Computed values

Crystal & Case & Method & N-O distance (breaking bond) [Å] & N-O Mayer bond order (breaking bond) & Ir-O distance (forming bond) [Å] & Ir-O Mayer bond order (forming bond) \\
\hline
the transition state of the gas-phase oxygen transfer IrCp + N2O → IrOCp + N2 & triplet path & ωB97X-D3(BJ) & 1.52 & 0.80 & 1.98 & 0.75 \\